Task: estimate the r2SCAN+rVV10 result for the reaction C7H5O2* + H* → PhCOOH at a full inhibitor layer of benzoic acid (bound by PhCOOH + OH* → C7H5O2* + H2O; 3.4 per nm²) on amorphous SiO₂ with 4.1×10¹⁴ OH/cm² (surface cell area 1.45 nm²) (remark: one patch of a glass that a learned potential made; the slab has a lower form).
Answer: product-state length of the newly formed O–Si bond 1.65 Å